the gas-phase dissociative ionization e⁻ + Se(OMe) → Se + OCH3⁺ (rearranged) + 2 e⁻ by B2GP-PLYP-D3(BJ)//ωB97X-D3(BJ) (remark: not checked against measurements) → 0 K thermochemical limit for the reaction 9.54 eV
silicon nitride Si-N scission by OH⁻ with N(CH₃)₄⁺ (aqueous, cluster model Si(NHSiH₃)₂(OH)-NHSiH₃), associative reaction path, 1 M etchant as a preformed complex, 3 added explicit waters by ωB97M-V/SMD//B3LYP-D4 (remark: this method missed its lab check; in ωB97M-V/SMD it lies below a neighboring minimum, so is no barrier from that side) → ΔG(TS3, Si–N cleavage) vs. separated reactants at 25 °C 37.5 kJ/mol
ligand exchange [Fe(H₂O)₆]³⁺ + Cl⁻ → [FeCl(H₂O)₅]²⁺ + H₂O in water by PBE0-D3(BJ)/SMD//B3LYP-D4 with no outer waters (remark: the same calculation in ωB97M-V/SMD missed its lab check; the method's mean absolute error on like measurements is 8.8 log units) → log K for binding at 25 °C 15.8
3C-silicon carbide, vanadium atom occupying a C lattice site by DFT-r2SCAN → V site-projected magnetic moment inside the PAW augmentation sphere, defect charge 0 1.62 Bohr magnetons
amorphous indium zinc oxide with an atomic In:Zn ratio of 1:1, O atom (bonded to 1 In and 2 Zn at 1.96 to 2.03 Å), defect-free quenched configuration #1 by r2SCAN with semicore states (remark: such values missed their lab check; a learned potential made the glass; the sign means little, as η is near 1) → ¹⁷O QCC (C_Q) 2.91 MHz
a-SiO₂, one HCl molecule, lowest-energy interstitial site of one cell, centre 3.21 Å from the nearest pristine host atom, shortest contact with the host H···O 2.01 Å by r2SCAN+rVV10 (remark: not checked against measurements; a learned potential made the glass) → energy of solution from the gas phase (negative if energetically favourable) -0.47 eV, zero-point energy correction to the solution energy 0.05 eV
amorphous In-Ga-Zn-O (In:Ga:Zn = 1:2:1), O atom (bonded to 1 In and 2 Ga; 3.51 Å from the defect) at an O vacancy holding one H (charge -1; as H on metal; the missing O was bonded to 3 In and 1 Ga; nearest metals Ga at 2.3 Å, In at 2.3 Å, In at 2.4 Å, In at 2.5 Å and Zn at 3.1 Å) by LAK on r2SCAN geometries (remark: such values missed their lab check; a learned potential made the glass; it may ionize in a larger cell; metals trap two of the electrons, and in HSE06 such forms are almost never as stable as charge +1; includes a lasting rearrangement of the glass) → ¹⁷O QCC (C_Q) 4.08 MHz
Cl-covered Ge(110), reaction GeH4(g) + Cl* → GeH3* + HCl(g) (exchange with a surface group; the two bonds swap partners) at a surface Ge atom, 1.36 nm² cell by HSE06-D3(BJ)//r2SCAN+rVV10 (remark: not checked against measurements; includes the strain of a crowded layer) → Ea from the adsorbed state 2.47 eV, energy of the transition state above the separated reactants 2.29 eV
outward diffusion of C at the Ta(110) surface, 1.6 C atoms/nm², from its most stable site up to 2.15 Å deep to that on the surface by rev-vdW-DF2 + harmonic transition-state theory → lg(k/s⁻¹) at 200 °C 0.0, lg(k/s⁻¹) at 300 °C 2.3, lg(k/s⁻¹) at 400 °C 3.9
reaction CoO(tmeda)* → Co(tmeda)* + O* on Co(0001), tmeda: tetramethylethylenediamine by harmonic transition-state theory on rev-vdW-DF2 (remark: this method missed its lab check on barriers) → log10(kf/s⁻¹) at 200 °C 11.6, log10(kf/s⁻¹) at 300 °C 11.7, log10(kf/s⁻¹) at 400 °C 11.9, log10(k_rev/s⁻¹) at 300 °C, per site at unit coverages 10.9
acetic acid adsorbed on bare rutile TiO2(110), undissociated, 0.87 molecules/nm² by r2SCAN+rVV10 (remark: depends on the slab's thickness; at best metastable, as a reacted form is lower in r2SCAN+rVV10) → adsorbate binding energy Eb (more negative = stronger binding) -1.56 eV
Co(CH3C(CH2)CH3)(tmeda)Cl adsorbed on Al/Co-terminated CoAl(110), tmeda: tetramethylethylenediamine by RPBE//rev-vdW-DF2 (remark: the same calculation in rev-vdW-DF2 missed its lab check; a bond is so stretched that an adsorbate may be little more than its pieces) → ΔE_form, energy zero set by solid Co and CH₄, NH₃, HCl and H₂ gases 11.70 eV
gaseous W(NH2), name: amidotungsten by ωB97M-V//ωB97X-D3(BJ) (remark: not checked against measurements) → vertical detachment energy of the anion 1.02 eV
the reaction SiHOC(CF3)(CHC(CF3)(O))* → hfac* + SiH* on Ir(111), hfac: hexafluoroacetylacetonate by harmonic transition-state theory on optB88-vdW//rev-vdW-DF2 (remark: the same calculation in rev-vdW-DF2 missed its lab check on barriers) → log10(kf/s⁻¹) at 200 °C 6.7, log10(kf/s⁻¹) at 300 °C 7.9, log10(kf/s⁻¹) at 400 °C 8.8, log10(k_rev/s⁻¹) at 300 °C, per site at unit coverages 10.5
clean RuAl(110), C atom (bonded to H and 2 C, and to Ru of the surface) of intact adsorbed Ru(EtCp)2, adsorption density 1.00 nm⁻² by r2SCAN ΔSCF on r2SCAN+rVV10 geometries (remark: not checked against measurements; partly dissociated, with a bond stretched by over 18%; at best metastable, as a reacted form is lower) → EB(C 1s) + Φ(adsorbate-free surface) − EB(C 1s of C bonded to H, 2 C and Ru in gaseous Ru(EtCp)2, heavy neighbors at 1.43, 1.43 and 2.18 Å) -0.60 eV, initial-state part of the C 1s shift (relative to C bonded to H, 2 C and Ru in gaseous Ru(EtCp)2, 1.43, 1.43 and 2.18 Å from its heavy neighbours, after adding the adsorbate-free surface's work function) 1.77 eV, final-state (screening) part of the C 1s shift (relative to C bonded to H, 2 C and Ru in gaseous Ru(EtCp)2, 1.43, 1.43 and 2.18 Å from its heavy neighbours, after adding the adsorbate-free surface's work function) -2.37 eV
reduced-density amorphous InGaZnO₄ (ρ = 5.53 g cm⁻³), In atom (bonded to 5 O; 3.29 Å from the defect) at an O vacancy (charge +2; the missing O was bonded to 2 Ga and 3 Zn; nearest metals Zn at 2.1 Å, Ga at 2.2 Å, Zn at 2.4 Å, Zn at 2.4 Å and Ga at 2.8 Å) by HSE06 on r2SCAN geometries (remark: such values missed their lab check, which had only other elements; a learned potential made the glass; includes a lasting rearrangement of the glass) → C_Q(¹¹⁵In) 193 MHz
molecular H₂ at an interstitial site in a-Ga-Zn-O (Ga:Zn atomic ratio 1:5), mean across sites adjacent to voids by HSE06 (relaxed in HSE06) + transition-state theory with r2SCAN prefactors (remark: a learned potential made the glass; not checked against measurements) → log₁₀(k/s⁻¹) of the lowest-barrier H₂ migration hop at 100 °C, q = 0 1.1, log₁₀(k/s⁻¹) of the lowest-barrier H₂ migration hop at 250 °C, q = 0 4.3, log₁₀(k/s⁻¹) of the lowest-barrier H₂ migration hop at 400 °C, q = 0 6.1
gaseous TiCl2(OtBu)⁺, singlet, cation of: (tert-butoxo)dichlorotitanium by ωB97X-D3(BJ) → E_ZPE 3.525 eV
ZrN (zirconium nitride) [Fm-3m], suspended (110)-oriented film, 0.65 nm in thickness,, at 300 K, for charge transport in the [1-10] direction in a slab of 4 atomic planes by PBEsol on rescaled r2SCAN geometries (remark: not checked against measurements; functionals differ widely on its moments) → Sharvin conductance per unit width with EF shifted by -0.2 eV 6.54 G₀/nm, Sharvin conductance per unit width with EF shifted by -0.1 eV 6.43 G₀/nm, Sharvin conductance per unit width with EF shifted by +0.1 eV 7.28 G₀/nm, Sharvin conductance per unit width with EF shifted by +0.2 eV 9.40 G₀/nm
normal Ge-Ge bond near the interface between nitrided GeO₂ and Ge(001), 1.1 Å into the Ge from interface 2, total charge 0, reaction: Ge-Ge + H2 → Ge-H + H-Ge by HISS + transition-state theory with a kT/h prefactor (remark: one path at one site in one model; not checked against measurements) → common logarithm of the forward rate coefficient in s⁻¹, with zero-point correction, at 125 °C -23.3, common logarithm of the forward rate coefficient in s⁻¹, with zero-point correction, at 400 °C -8.3, base-10 logarithm of the reverse rate constant (s⁻¹) including zero-point energy at 125 °C -13.7, base-10 logarithm of the reverse rate constant (s⁻¹) including zero-point energy at 400 °C -2.6
m-hafnium oxide, vacancy–La defect pair (V_O–La_Hf), on O bonded to 3 Hf at 2.08 Å on average, magnetization 1 μB per cell at charge 0 and 0 μB per cell at charge -1 by DFT-HSE06 (remark: the host also self-traps holes; such energies were too low in their lab check) → vertical emission energy for radiative hole capture at charge state -1 3.64 eV, optical ionization energy (vertical) for hole detrapping from charge 0 5.51 eV
polar o-phase (Pca21) HfO₂ (001) film with 6 layers of metal ions and vacuum on both sides, polar axis c, 1×2 cell, with 2 × (OH⁻ added on the positive face and H⁺ added on the negative face), doped with 1 Al for Hf and 1 interstitial H per 52 Å² cell, dopants in the outermost cation layer at the polarization's negative face by one-shot HSE06 on r2SCAN+rVV10 orbitals and geometries (remark: the same calculation in r2SCAN+rVV10 missed its lab check) → segregation energy E_seg relative to the slab centre (negative = favourable) -1.595 eV per Al
relaxed-Si₀.₇₅Ge₀.₂₅(001)/SiO₂ heterostructure, Si atom (bonded to 4 O at 1.61 to 1.63 Å; 5.7 Å into the amorphous SiO2 from the interface) in a stack by HSE06 ΔSCF (remark: atoms' shifts narrowly missed their lab check; one small model of the interface; the alloy is an ordered stand-in; the frozen core made Si's shifts 12% too large in test molecules; includes this model's interface dipole) → EB − ⟨EB⟩ for Si 2p (average taken inside the Si₀.₇₅Ge₀.₂₅) 4.39 eV
an adatom of Au on free-standing monolayer 1T-PtSe2 by dielectric-dependent range-separated hybrid r2SCAN (remark: depends on the cell's size; such values missed their lab check) → (0/1-) acceptor level above the valence band 1.81 eV, (0/1-) acceptor level below the conduction band 0.66 eV, (0/-1) charge transition level relative to the vacuum level -4.63 eV
BH₃_ads on copper (111) by detailed balance with unit sticking on RPBE//rev-vdW-DF2 (remark: the same calculation in rev-vdW-DF2 missed its lab check on binding energies) → base-10 logarithm of the desorption rate constant in s⁻¹ at 200 °C 7.5, base-10 logarithm of the desorption rate constant in s⁻¹ at 300 °C 9.0, base-10 logarithm of the desorption rate constant in s⁻¹ at 400 °C 10.1
hydroxylated α-Al₂O₃(0001) slab carrying 15.3 bridging OH groups per square nanometer of surface, surface O atom (bonded to H and Al, and to Si of the adsorbate; donating an H bond to O; 0.3 Å above the adsorbate-free surface's top heavy atom) beside intact adsorbed SiF4, adsorption density 0.73 nm⁻² by HSE06 ΔSCF on r2SCAN+rVV10 geometries (remark: its lab check passed, but had no case like this; a bond of the surface opens) → O 1s core-electron binding energy (CEBE) from the adsorbate-free substrate's vacuum level on a scale anchored to one measured line 537.16 eV, EB(O 1s) − EB(substrate O 1s) 3.00 eV
clean ruthenium (0001) surface, methoxo(methyl)bis(methylcyclopentadienyl)hafnium adsorbed on a full inhibitor layer of 3-hexyne (bound by hexyne → C6H9* + ½ H2; 3.2 per nm²), less one molecule per cell,, lateral cell area: 1.57 nm² by rev-vdW-DF2//r2SCAN+rVV10 (remark: not checked against measurements) → ΔE_ads for the molecularly adsorbed state (negative = stable) -0.51 eV
aqueous conversion of [Co(CO3)(H2O)4] (distorted octahedral, quartet, ligand bound by 2 O) to [Co(CO3)(H2O)5] (octahedral, quartet, ligand bound by 1 O), balanced by liquid water; ligand, in any protonation state: carbonate by PBE0-D3(BJ)/SMD//B3LYP-D4 with no outer waters (remark: not checked against measurements) → ΔG°(25 °C) 11.6 kJ/mol
single layer of NbOI₂-type NbOBr₂, geometry optimization started from a polar phase by DFT-r2SCAN (remark: the same calculation in r2SCAN+rVV10 missed its lab check) → polar displacement of the metals along the metal-oxygen chain axis 0.129 Å
polar o-phase (Pca21) ZrO₂ (111) film with 10 layers of metal ions and vacuum on both sides, without surface passivation, polar axis along [001] by LDA on r2SCAN+rVV10 geometries (remark: not checked against measurements; includes the effect of the field from its faces' net charge) → surface excess energy per unit area relative to the parent crystal, averaged over both sides 1.693 J m⁻², energy difference E − Em (m: bulk monoclinic P21/c phase) 281.9 meV per cation
RhOF⁻ formation by electron attachment to gas-phase RhOF₂ with loss of a neutral fluorine atom by B2GP-PLYP-D3(BJ)//ωB97X-D3(BJ) (remark: not checked against measurements) → 0 K thermochemical limit for the reaction 0.79 eV
Mo(110), with half a layer of O in threefold hollows (2×1), O atom (bonded to C, and to 2 Mo of the surface) of intact adsorbed EtCOOH, coverage 0.89 per nm² by RPBE ΔSCF on r2SCAN+rVV10 geometries (remark: not checked against measurements) → core-level O 1s binding-energy shift (relative to O bonded to C in gaseous EtCOOH, after adding the adsorbate-free surface's work function) -0.27 eV